With LC-ωPBE, we obtain for a Si dangling bond back-bonded to three C atoms near the interface of SiO$_{2}$ on the polar (0001) and (000-1) faces of 4H-SiC (0.8 Å into the 4H-SiC from interface 1, the Si face, (0001), of 4H-SiC against SiO2, total charge 0, reaction: Si• + HCl → Si-Cl + H) (remark: one path at one site in one model; the released atom ends up bonded, not free; an end point may not be fully relaxed; not checked against measurements) an energy at the top of the minimum-energy path relative to the unreacted neutral dangling bond and isolated HCl of 2.41 eV, a relative energy of the final state (zero: separated neutral dangling bond and HCl gas molecule) of -0.46 eV and a ΔE of reaction, isolated reactants to isolated products of 1.55 eV.